PBEsol run on wurtzite AlN [P63mc], interstitial Ru, charge +2 finished: separation between the ruthenium atom and each of its 3 nearest nitrogen atoms = 2.13 Å, stretching force constant between ruthenium and each of its 3 nearest nitrogen atoms = 10.8 eV/Å², Ru–N distance (4th to 6th nearest N atoms) = 2.20 Å, Ru–N stretching force constant for the 4th to 6th nearest N atoms = 6.6 eV/Å², separation between the ruthenium atom and each of its 3 nearest aluminum atoms = 2.23 Å, stretching force constant between ruthenium and each of its 3 nearest aluminum atoms = 14.4 eV/Å²